Simulation summary

indium tin tantalum oxide InSn2TaO8 (#12) / DFT (r2SCAN) / electronic permittivity: 4.37 / lowest optical vibration at Γ: 93 cm⁻¹ / highest vibration at Γ, with the longitudinal shift: 820 cm⁻¹